c-silicon, Zn_{Si}–B_{Si} center, charge 0, spin 1/2, about Cs symmetry, nucleus: Si with 4 Si at 2.36 to 2.37 Å, 3.81 Å from the atom with the most spin, mean of 2 alike, the higher in isotropic coupling's size of 2 such by HSE06 (remark: the ground state is unsure; probably depends on the cell's size) → net unpaired spin inside the atomic Voronoi polyhedron 0.030 electrons, local s-channel spin population (PAW-sphere projection) 0.001 electrons, PAW-sphere p spin population of the atom 0.013 electrons, d-orbital spin population in the atom's PAW sphere 0.001 electrons
monoclinic HfO2 [P21/c], interstitial Mo, charge -1, spin 1/2, about C1 symmetry, nucleus: Hf with 7 O at 2.12 to 2.27 Å and 1 Mo at 2.53 Å, 2.53 Å from the atom with the most spin by PBEsol on HSE06 geometries → net unpaired spin inside the atomic Voronoi polyhedron -0.004 electrons
4H-SiC [P63mc], P on C's site next to a vacancy of C, 4H polytype, charge 0, spin 1/2, on the hexagonal site of C and the quasi-cubic site of C, about Cs symmetry, nucleus: P with 4 Si at 2.14 to 2.26 Å, part of the defect, 3.4 Å from the atom with the most spin by PBEsol on HSE06 geometries (remark: this charge is never the stable one) → net unpaired spin inside the atomic Voronoi polyhedron 0.009 electrons
baddeleyite (zirconia), H_{i}–V_{O} center, charge -2, spin 1/2, on the O site with 4 Zr at a mean 2.21 Å, about C1 symmetry, nucleus: Zr with 6 O at 2.08 to 2.27 Å, 3.44 Å from the atom with the most spin by PBEsol on HSE06 geometries → net unpaired spin inside the atomic Voronoi polyhedron 0.097 electrons
beta-silicon nitride, N_{i} defect, charge 0, spin 1/2, about Cs symmetry, nucleus: Si with 4 N at 1.72 to 1.74 Å, 4.25 Å from the atom with the most spin, mean of 2 alike by PBEsol on HSE06 geometries → net unpaired spin inside the atomic Voronoi polyhedron 0.003 electrons
ordered Hf0.5Zr0.5O2 [Pc], V_{O}–F_{O} center, polar orthorhombic phase, Hf and Zr in alternate (001) planes, charge 0, spin 1/2, on the O site with 2 Hf and 1 Zr at a mean 2.11 Å and the O site with 2 Hf and 2 Zr at a mean 2.19 Å, about C1 symmetry, nucleus: Zr with 7 O at 2.03 to 2.30 Å, 3.56 Å from the atom with the most spin by HSE06 → net unpaired spin inside the atomic Voronoi polyhedron 0.006 electrons, local s-channel spin population (PAW-sphere projection) 0.002 electrons, d-orbital spin population in the atom's PAW sphere 0.004 electrons
InGaZnO4 [P2/m], Sn on Ga's site next to a vacancy of Zn, Ga and Zn ordered in rows, charge 0, spin 1/2, about C1 symmetry, nucleus: Sn with 5 O at 1.95 to 2.05 Å, part of the defect, 4.84 Å from the atom with the most spin by r²SCAN on HSE06 geometries (remark: this charge is never the stable one) → net unpaired spin inside the atomic Voronoi polyhedron 0.000 electrons
beta-gallium oxide, Fe_{Ga} defect, charge 0, spin 5/2, on the Ga site with 6 O at a mean 2.00 Å, about Cs symmetry, nucleus: Fe with 6 O at 1.96 to 2.12 Å, part of the defect and with the most spin by DD-PBE0 on HSE06 geometries → net unpaired spin inside the atomic Voronoi polyhedron 4.323 electrons
cubic indium oxide, Co_{In} defect, charge 0, spin 2, on the In site with 6 O at a mean 2.18 Å, about S6 symmetry, nucleus: Co with 6 O at 2.06 to 2.08 Å, part of the defect and with the most spin by DD-PBE0 on HSE06 geometries → net unpaired spin inside the atomic Voronoi polyhedron 3.220 electrons
α-quartz silica, Al_{Si} defect, charge 0, spin 1/2, about C1 symmetry, nucleus: Si with 4 O at 1.60 to 1.62 Å, 3.99 Å from the atom with the most spin by DD-PBE0 on HSE06 geometries (remark: HSE06, which gave the structure, may spread the hole too far) → net unpaired spin inside the atomic Voronoi polyhedron 0.000 electrons
zinc-blende Si0.5Ge0.5 [F-43m], F_{i} defect, an ordered alloy, charge 0, spin 1/2, about Cs symmetry, nucleus: Si with 4 Ge at 2.40 to 2.41 Å, 5.99 Å from the atom with the most spin, mean of 6 alike by r²SCAN on HSE06 geometries (remark: this charge is never the stable one) → net unpaired spin inside the atomic Voronoi polyhedron 0.009 electrons
zinc-blende indium phosphide [F-43m], V_{P}–V_{In} center, charge +1, spin 1/2, about Cs symmetry, nucleus: In with 4 P at 2.53 to 2.58 Å, 2.55 Å from the atom with the most spin, mean of 2 alike by r²SCAN on HSE06 geometries → net unpaired spin inside the atomic Voronoi polyhedron 0.004 electrons
zinc-blende GaAs [F-43m], O on As's site, charge 0, spin 1/2, about C3v symmetry, nucleus: Ga with 4 As at 2.45 to 2.46 Å, 4.05 Å from the atom with the most spin, mean of 3 alike by r²SCAN on HSE06 geometries (remark: this charge is never the stable one) → net unpaired spin inside the atomic Voronoi polyhedron 0.025 electrons
hafnium silicate (HfSiO4) [I41/amd], Al_{Si} defect, charge 0, spin 1/2, about Cs symmetry, nucleus: Si with 4 O at 1.62 to 1.63 Å, 3.29 Å from the atom with the most spin by r²SCAN on HSE06 geometries (remark: a lower, rearranged state exists) → net unpaired spin inside the atomic Voronoi polyhedron -0.001 electrons
C [Fd-3m], Cu on C's site, charge -1, spin 1, about C2v symmetry, nucleus: Cu with 8 C at 1.76 to 2.49 Å, part of the defect and with the most spin by HSE06 → net unpaired spin inside the atomic Voronoi polyhedron 0.604 electrons, local s-channel spin population (PAW-sphere projection) -0.003 electrons, PAW-sphere p spin population of the atom 0.135 electrons, d-orbital spin population in the atom's PAW sphere 0.414 electrons